Crystal; Symmetry; Case; Functional; Remark; Highest-frequency Γ mode without LO–TO splitting [cm⁻¹]
RbTlCuAuI4; C2; +0.5% uniaxial strain along [100]; PET-OMat-S (machine-learned potential); without LO-TO splitting; 243
ordered Sr1.5Ca0.5Zn; P4/mmm; -; HSE06; without LO-TO splitting; 125